First-principles data

crystal	symmetry	system	functional	remark	result
BiF6In	P3	-	HSE06	doubtful: it relaxed to a cell whose proportions differ from the given one's by over 8%	E_form -2.55 eV/atom
tetragonal CHN	-	at p = 1 GPa	r²SCAN+D3(BJ)	-	mean atomic volume 11.6 A^3/atom
Ni3O7Zn	R-3	(0001) in-plane biaxial strain of +2%	HSE06	-	theoretical band gap 2.49 eV
RuCo2Pt4Ni	P2/m	-	PET-OMat-S (machine-learned potential)	without LO-TO splitting	highest phonon wavenumber at q = 0 (without LO–TO splitting) 233 cm⁻¹
CuPtAgAl	F-43m	-	PET-OMat-S (machine-learned potential)	-	E_form -0.18 eV/atom
C14H12N2Se4	P-1	-	rVV10	-	mean atomic volume 11.2 A^3/atom
Cu4GeMg2Zr	P4/mmm	-	MACE-MPA-0 (machine-learned potential)	-	bulk modulus B 90 GPa
BeHg3Te5Zn	Pm	(001) in-plane biaxial strain of -3%, no out-of-plane cell relaxation	PBEsol	-	E_strained − E_unstrained 18.60 meV per atom; mean in-plane stress (negative in compression) -3.399 GPa
C5H7I2N5	Pnma	-	SevenNet-0+D3(BJ) (machine-learned potential)	doubtful: it relaxed to a cell whose proportions differ from the given one's by over 8%	E_form -0.24 eV/atom
perovskite FeTiO3	Pnma	-	MVS	not the ground state	net spin moment 0.80 μ_B/atom
ScCo2	Fd-3m	-	PBEsol+DMFT	-	largest screened d-shell local moment in the paramagnetic phase 0.275 Bohr magnetons; maximum equal-time d-shell moment 1.461 Bohr magnetons; mass enhancement factor 1.484
Ga5InN6	P2/m	-	r²SCAN	doubtful	hole eff. mass (directional harmonic avg.) 0.795 mₑ